DFT results

MACE-MPA-0 (machine-learned potential) predicts that P1 S9 Se2 Ta2 W4 (space group P1, No. 1) (long dopant–dopant distance) (remark: doubtful: it includes the strain energy of another functional's geometry) has a pair interaction energy (negative = attractive) of -0.040 eV.
DFT (PBEsol) gives C1 Ga1 Mn1 Ti1 (space group P6_3mc, No. 186) a unit-cell parameter a of 2.952 Å, a c-axis lattice parameter of 12.50 Å, a density ρ of 6.494 g cm⁻³, a nearest-neighbor distance averaged over all atoms of 2.134 Å and a separation of the closest pair of atoms of 1.918 Å.
HSE06+D3(BJ) gives Ge1 S1 Se3 Sn1 (space group Cm, No. 8) a calculated energy band gap of 0.75 eV.
vdW-DF3-opt1 gives Pd1 Se1 (space group P6_3/mmc, No. 194) a DOS within ~0.4 eV of EF of 0.549 states/eV per atom.
HSE06 hybrid DFT gives a neutral native Sb interstitial (Sb_{i}) in Ba4 Sb3 (space group I-43d, No. 220) (supercell of 28 atoms) a DOS within ~0.4 eV of EF of 0.287 states/eV per atom.
r2SCAN meta-GGA gives the (11-20) surface of CaMgAu2 (space group R-3m) (11.6 Å film) a nearest-neighbor distance averaged over all atoms of 2.824 Å, a distance between the top and bottom atomic planes of the slab of 9.257 Å and a separation of the closest pair of atoms of 2.722 Å.
HSE06 hybrid DFT gives Gd3GaO (space group Pm-3m) a magnetic moment of 4.46 Bohr magnetons per atom.
HSE06 hybrid DFT predicts that a neutral native Ca interstitial (Ca_{i}) in Bi1 Ca8 Sb5 (space group I-4, No. 82) (supercell of 28 atoms) has a DOS within ~0.4 eV of EF of 0.366 states/eV per atom.